Computed values

Q: What does DFT-r2SCAN give for NbRu4Sn3 (space group I4/mmm)?
A: The volume is 16.3 Å³/atom.